## Fe2Ni4PdPt (space group Pmmm)
DFT (LDA) results
net magnetization: 1.12 Bohr magnetons per atom

## BaO2SV (space group Pmm2), [010] axis strained by +2.25%, remaining dimensions unchanged
DFT-PBE results
net magnetization: 0.20 Bohr magnetons per atom

## Co8Si3Ge (space group Pm), +1.5% biaxial strain in the (001) plane
DFT-r2SCAN results
net magnetization: 0.55 Bohr magnetons per atom

## CaMn2Sb2 (space group P-3m1)
DFT-PBE results
net magnetization: 0.00 Bohr magnetons per atom